DFT results

[r2SCAN+rVV10] C5H8Se3 (No. 15), using the C5H8Te3 cell parameters: electron effective mass = 2.71 m_0